First-principles data

| Crystal | Space group | System | Method | DOS within ~0.4 eV of E<sub>F</sub> [states/eV per atom] |
|---|---|---|---|---|
| VMoIr6 | P-6m2 | neutral Ir vacancy (site 2 of 2), 24-atom cell | DFT-LDA | 0.600 |
| Mg5Y | R32 | neutral Mg vacancy (next to 10 Mg and 2 Y), 24-atom cell | HSE | 0.506 |